DFT results

DFT-PBEsol gives a neutral Fr vacancy (site 2 of 2) in Fr3TeSe (P3) (30-atom cell) (remark: doubtful) a cell spin magnetic moment of 0.242 μB and a largest local magnetic moment (spin contribution) of 0.045 μB.
DFT-PBEsol predicts that As incorporated on the Nb sublattice (As_Nb) in D022 NbAl3 (substitution level 1/9) has a ΔE_sub of 3.14 eV.
DFT-r2SCAN predicts that neutral interstitial Sr (Sr_i) in tetragonal SrScPd2Al (I-4m2, #119) (supercell of 25 atoms) has an electronic density of states near the Fermi level (within about 0.4 eV) of 0.664 states/eV per atom.
DFT-HSE06 predicts that TiTaNi2Al4 (Pmm2) has a formation energy from the elements of -0.35 eV per atom.
DFT-HSE06 gives orthorhombic Be2Cd3SSe4 (Imm2, #44) a calculated E_g of 2.34 eV.
r2SCAN+D3(BJ) predicts that In incorporated on the Ag sublattice (In_Ag) (site 1 of 3) in rhombohedral Ag5Cu2 (R-3m, #166) (substitution level 1/20) (remark: doubtful) has a ΔE_sub of -0.26 eV.
r2SCAN+rVV10 gives a (1 0 0)-oriented surface of tetragonal V2Sn (I4/mmm, #139) (8.1 Å thick film) a WF of 3.88 eV.
BEEF-vdW gives Ti incorporated on the Al sublattice (Ti_Al) (site 3 of 7) in trigonal GaAl7Sb8 (P3m1, #156) (substitution level 1/21) a cell spin magnetic moment of 0.986 μB and a largest local magnetic moment (spin contribution) of 0.858 μB.
DFT-HSE06 predicts that MoInO4 (P21/c) has a magnetization M of 0.17 μB/atom.
r2SCAN+D3(BJ)-ATM gives a neutral Sc monovacancy (V_Sc) (8-fold site) in rhombohedral Sc4Pt2PdAg (R-3m, #166) (supercell of 32 atoms) an electronic density of states near the Fermi level (within about 0.4 eV) of 0.598 states/eV per atom.
vdW-DF3-opt1 gives orthorhombic Sc2Ag2Al (Cmmm, #65) an electronic density of states near the Fermi level (within about 0.2 eV) of 0.871 states/eV per atom.
vdW-DF3-opt2 gives the (001) surface of Sc3Se (Cmcm) (16.9 Å film) a calculated E_g of 0.00 eV.
DFT-HSE06 gives a neutral Cd monovacancy (V_Cd) (site 3 of 5) in monoclinic PbCd5S3Se3 (Cm, #8) (supercell of 36 atoms) a mean outward NN displacement Δr around the defect of 0.103 angstrom and a maximum atomic displacement in the host lattice of 0.288 angstrom.
DFT-PBEsol gives hexagonal MnSe (P63mc, #186) (remark: not the ground state) a magnetization M of 2.48 μB/atom.
SCAN gives a neutral Ge monovacancy (V_Ge) in tetragonal SrPdRuGe2 (I-4m2, #119) (supercell of 25 atoms) an electronic density of states near the Fermi level (within about 0.4 eV) of 0.442 states/eV per atom.
DFT-HSE06 gives a (10-10) film of Na3Sr3Sb2Bi (about 14 Å thick (on the ordered crystal's own axes), with Eu for the outermost Sr) a magnetization M of 0.78 μB/atom.